DFT results

| compound | system | functional | remark | nuclear quadrupole interaction constant C_Q(¹¹⁵In) [MHz] |
|---|---|---|---|---|
| amorphous In-Zn oxide (In:Zn = 5:1) | In atom (bonded to 4 O; 3.88 Å from the defect) at an O vacancy holding two H (charge +2; as one H on metal and a hydroxyl; the missing O was bonded to 4 In and 1 Zn; nearest metals Zn at 2.0 Å, In at 2.3 Å, In at 2.6 Å, In at 2.7 Å and In at 2.8 Å) | HSE06 on r2SCAN geometries | such values missed their lab check, which had only other elements; a learned potential made the glass | 337 |
| reduced-density amorphous InGaZnO4 (ρ = 5.53 g cm⁻³) | In atom (bonded to 5 O; 3.40 Å from the defect) at interstitial H (charge -1; as H on metal; nearest metals Zn at 1.6 Å, Zn at 2.0 Å, Zn at 2.6 Å, Ga at 3.1 Å and Ga at 3.2 Å) | LAK on r2SCAN geometries | such values missed their lab check, which had only other elements; a learned potential made the glass; usually not the lowest form at this charge | 116 |